Computed values

At the r²SCAN+rVV10 level, neutral Al<sub>Ca</sub> in tetragonal AlGa<sub>4</sub>Ag<sub>3</sub>Ca<sub>2</sub> (space group #115) (30-site supercell) shows an average DOS within approximately ±0.4 eV of the Fermi level of 0.382 states/eV per atom.

According to SCAN+rVV10, Cl<sub>O</sub> (next to 1 Ir and 1 W) in trigonal IrWNbO<sub>9</sub> (space group #143) (substitution level 1/27) has an average DOS within approximately ±0.4 eV of the Fermi level of 0.319 states/eV per atom.

At the HSE06 hybrid DFT level, neutral O<sub>i</sub> in tetragonal Cu<sub>3</sub>AgLa<sub>2</sub>As<sub>4</sub> (space group #115) (30-site supercell) shows an average DOS within approximately ±0.4 eV of the Fermi level of 0.140 states/eV per atom.

According to r²SCAN+D4, monoclinic AlCdAg<sub>2</sub>Te<sub>4</sub> (space group #5) has an average DOS within approximately ±0.4 eV of the Fermi level of 0.512 states/eV per atom.

According to r2SCAN meta-GGA, trigonal In<sub>9</sub>Zr<sub>2</sub> (space group #164) has an average DOS within approximately ±0.4 eV of the Fermi level of 0.413 states/eV per atom.

According to HSE06 hybrid DFT, neutral V<sub>Ta</sub> (next to 8 W) in orthorhombic MoW<sub>3</sub>Ta<sub>4</sub> (space group #47) (32-site supercell) (remark: doubtful: the average over energy may be far from the value at the Fermi level itself, and can even change the other way) has an average DOS within approximately ±0.4 eV of the Fermi level of 0.660 states/eV per atom.

At the mBEEF level, β-wolfram shows an average DOS within approximately ±0.4 eV of the Fermi level of 0.418 states/eV per atom.

At the r2SCAN meta-GGA level, Sb substituting for Te (site 1 of 2) in Pt3SSe3Te2 (space group P1) (1 in 8) (remark: doubtful: it relaxed to a cell whose proportions differ from the given one's by over 8%) shows an average DOS within approximately ±0.4 eV of the Fermi level of 0.187 states/eV per atom.